HISS predicts that O vacancy with added S near the amorphous SiO2/amorphous InGaZnO4 interface (model 2) (z = 1.2 Å into amorphous InGaZnO4, with z = 0 at interface 1) (remark: one site in one model; includes a wider rearrangement of the stack; its depth differs with its charge; the same calculation in HSE06 missed its lab check) has a transition level above valence band of amorphous InGaZnO4 (+2/0) of 1.99 eV.